Calculated properties

- Al₃Hf₂Ir₂NiTi in #38: DFT-r2SCAN Ni–Al nearest-neighbor distance 2.43 Å, Ir–Al nearest-neighbor distance 2.67 Å, Ti–Ir nearest-neighbor distance 2.68 Å, Hf–Ir nearest-neighbor distance 2.74 Å
- Ge₂Mn in #140: DFT-r2SCAN principal component of the electric field gradient at the manganese site -5.02 ×10²¹ V/m², η_Q(Mn) 0.18, Mn quadrupolar coupling magnitude 40.1 MHz, highest zero-field quadrupole resonance frequency of the Mn nuclei 11.9 MHz, principal component of the electric field gradient at the germanium site -12.2 ×10²¹ V/m², η_Q(Ge) 0.05
- Sr2GeAs2 in P21/c: r2SCAN+rVV10 shifted to the HSE06 gap static refractive index n(0) 3.28, electronic part of the relative permittivity (ε_el) 10.8, 589 nm refractive index 3.55, optical anisotropy Δn in the long-wavelength limit 0.294, refractive-index anisotropy at 589 nm 1.411, direct absorption onset at α = 1 μm⁻¹ 1.33 eV
- ZrRhAu2 in P4/nmm: DFT-r2SCAN formation energy -0.63 eV per atom
- Cd₂Eu₅FSb₅ in #63: r2SCAN+rVV10 magnetic moment per atom 2.67 μB/atom
- Rh₂SnSr₂ in #43: DFT-r2SCAN number of electrons in occupied 4d states per Rh atom 8.8, centroid of the occupied Rh 4d PDOS (E_F = 0) -1.68 eV, number of electrons in occupied 5s states per Sn atom 1.5, centroid of the occupied Sn 5s PDOS (E_F = 0) -7.76 eV, number of electrons in occupied 5p states per Sn atom 3.1, centroid of the occupied Sn 5p PDOS (E_F = 0) -2.67 eV
- Mg4Rh2AlSi in P-6m2: DFT-r2SCAN resistivity–mean free path product along the worst axis 60.3 ×10⁻¹⁶ Ω m²
- Ti8InSb2 in C2/m: DFT-r2SCAN formation energy -0.33 eV per atom